[HSE06-D3//r²SCAN+rVV10] Cl2/monoclinic HfO2(-111) adsorption system, bare surface, coverage 0.76 per nm², reacted: split into Cl (on O) and Cl (on Hf), 1 Cl-Cl bond opened (remark: not checked against measurements; other products may be lower): reactive chemisorption energy, gas-phase reference (negative = exothermic) = -1.52 eV
[r²SCAN on r²SCAN+rVV10 geometries] CH2-bridged OSG (SiCOH) with CH2 at 25% of the bridging sites (modeled as Si32C16O48H32), one HCl molecule, at the minimum-energy site of one simulation cell, centre 2.78 Å from the closest atom of the guest-free glass, closest contact H···O = 1.92 Å (remark: not checked against measurements; the glass is a bond-switching model): incorporation energy E_inc (free-gas reference, negative means bound) = -0.27 eV
[PBE0-D3(BJ)/SMD//B3LYP-D4] F⁻-mediated splitting of Sn(OH)2F-OSn(OH)3 (SnO2 model cluster) at its Sn–O bond under aqueous conditions, with 3 extra explicit water molecules and 1 M etchant, route where the new group first attaches to the metal (remark: this method missed its lab check; includes the metal's uptake of water; the metal may hold too few waters; forms with a further bridge, which can be much lower, were left out): ΔGRC relative to isolated reactants (T = 25 °C) = -80.6 kJ mol⁻¹, Gibbs free energy of the first transition state (Sn-F bond formation) relative to the separated reactants at 25 °C = -64.3 kJ mol⁻¹, Gibbs free energy of the intermediate (bond intact, new non-water ligand on the metal) relative to the separated reactants at 25 °C = -121.6 kJ mol⁻¹, Gibbs energy at 25 °C of the second transition state, where the tin–oxygen bond breaks, referenced to infinitely separated reactants = -71.0 kJ mol⁻¹, Gibbs energy ΔG of the post-reactive complex relative to the reactants at infinite separation (25 °C) = -87.1 kJ mol⁻¹
[r²SCAN+rVV10] zinc blende AlN with Mg on 12.5% of the cation sites and Sn on 12.5% of the cation sites, stress-free, one quasi-random Al36Mg6Sn6N48 cell: effective number of nearest neighbors of Al = 4.0, average bond length of Al = 1.899 angstrom, effective number of nearest neighbors of Sn = 4.0, average bond length of Sn = 2.049 angstrom, effective number of nearest neighbors of Mg = 4.0, average bond length of Mg = 2.047 angstrom
[HSE06//r²SCAN+rVV10] initially bare wurtzite ZnO(10-10), after replacing 1.5 O per nm² by 2 Br each, 1.34 nm² cell: modification-induced vacuum level shift, measured against the potential deep inside the slab = 0.55 eV
[rev-vdW-DF2] Si(nPr)Cl3 adsorbed on Mo(110), with half a layer of O in threefold hollows (2×1), coverage 0.89 per nm², reacted: split into SiC3H7Cl2 (on O) and Cl (on Mo), 1 Si-Cl bond opened (remark: not checked against measurements; other products may be lower): reactive chemisorption energy, gas-phase reference (negative = exothermic) = -1.96 eV
[rev-vdW-DF2] CHCHCHC* → CHCHC* + CH* on the Si-terminated TiSi(210) surface (b < c < a) (remark: this method missed its lab check): activation barrier relative to the adsorbed reactant = 1.67 eV
[r2SCAN] wurtzite gallium mononitride, O at an interstitial site (O_i), q = 0, point group Cs: oxygen–nitrogen bond distance in the defect center = 1.458 angstrom, total spin magnetic moment = 0 Bohr magnetons
[scalar-relativistic MP2] an isolated pair of neutral Li and C atoms, lowest electronic state found, relative to the separate atoms (remark: not checked against measurements): interatomic potential at 1.2 Å = 2.499 eV, interatomic potential at 1.3 Å = 0.501 eV, interatomic potential at 1.4 Å = -0.832 eV, interatomic potential at 1.5 Å = -1.692 eV
[r²SCAN-D4//ωB97X-D3(BJ)] gas-phase dissociative electron attachment e⁻ + pyrrolidine → NC4H8⁻ + H (remark: not checked against measurements): thermodynamic threshold energy at 0 K = 3.13 eV
[rev-vdW-DF2//r²SCAN+rVV10] amorphous Al2O3 with 7.2 OH per nm², reaction C4H10O3P* + H* → C4H10 + HO3P* at a full inhibitor layer of butylphosphonic acid (bound by BuPO3H2 + OH* → PC4H10O3* + H2O; 5.4 per nm²), 1.11 nm² cell (remark: r2SCAN+rVV10 missed its lab check on layers' densities and losses; one patch of a glass that a learned potential made; other bonds change too; the slab has a lower form): ΔE_rxn to the adsorbed products = -1.11 eV, reaction energy to the separated products = -1.01 eV, byproduct desorption energy, E_des = 0.10 eV
[scalar-relativistic LDA] an isolated pair of neutral Br and In atoms, lowest electronic state found, head-on collision, by centre-of-mass energy (remark: not checked against measurements): distance of closest approach at 1 eV = 1.841 angstrom, distance of closest approach at 3 eV = 1.776 angstrom, distance of closest approach at 10 eV = 1.629 angstrom, distance of closest approach at 30 eV = 1.418 angstrom, distance of closest approach at 100 eV = 1.145 angstrom, distance of closest approach at 300 eV = 0.909 angstrom
[r²SCAN+rVV10] Pca2_1 Hf0.5Zr0.5O2 (100) slab in vacuum (6 cation layers), spontaneous polarization along c, Hf/Zr/Hf/Zr plane sequence, top and bottom surfaces each with 3 H2O added per 26 Å² (remark: not checked against measurements; some molecules are loosely bound and turn easily; sensitive to the arrangement of H; the k-mesh can miss a band edge): χ (bulk CBM, P⁺ surface) = 0.77 eV, electron affinity E_vac − EC (bulk EC, surface with negative bound polarization charge) = 2.07 eV
[r²SCAN + a Boltzmann size-effect model] rock-salt tin monoarsenide (space group #225), J ⟂ [10-1] within the (111) surface plane, single crystal, Fuchs-Sondheimer-type diffuse surfaces with p = 0 (remark: not checked against measurements; its bulk resistivity comes from a calculation that missed its lab check; the phonons aren't converged): 295 K resistivity of a square nanowire, 5 nm × 5 nm cross-section = 31.7 μΩ cm, 295 K resistivity of a square nanowire, 10 nm × 10 nm cross-section = 20.1 μΩ cm, 295 K resistivity of a square nanowire, 20 nm × 20 nm cross-section = 14.4 μΩ cm
[r2SCAN] zinc-blende aluminium arsenide (space group #216), substitutional Ba impurity at the Al site (Ba_Al): number of unpaired electrons in the +1 charge state = 0.0, number of unpaired electrons in the 0 charge state = 1, number of unpaired electrons in the -1 charge state = 0.0, μ_Ba in the PAW sphere at defect charge state q = 0 = 0.04 Bohr magnetons
[CCSD(T)//ωB97X-D3(BJ)] reaction PtO(OH)2(g) + e⁻ → Pt(OH)2(g) + O⁻(g) (remark: not checked against measurements; some of this molecule's thresholds have a large triples correction; a ground state's spin is unsure): thermodynamic threshold energy at 0 K = 1.85 eV